crystal & system & functional & remark & shortest Cl(adsorbate)–W(surface) bond length [Å] & maximum Cl–W bond distance to the substrate [Å] & height above the topmost non-hydrogen atom of the adsorbate-free surface [Å] \\
\hline
clean (110) surface of tungsten & Cl atom (bonded to 3 W of the surface) of reacted AlMe2Cl (split into C2H6Al (on W) and Cl (on W)), coverage 0.88 per nm² & r²SCAN+rVV10 & other products may be lower & 2.50 & 2.57 & 1.9 \\